| formula | space group | system | method | remark | volume [Å³/atom] |
|---|---|---|---|---|---|
| Hf5NbN6 | P-3m1 | +0.5% biaxial strain in the (0001) plane | LDA | - | 11.1 |
| Mg₃Zn₂O₅ | R3̄m | uniaxial [11̄00] strain of -3% | PBEsol | - | 9.4 |
| Sr₂RuSnO₆ | P4/mmm | - | PBE | not the ground state | 13.2 |
| Cs2CdPbBr6 | Fm-3m | - | PBEsol+D3 | - | 35.7 |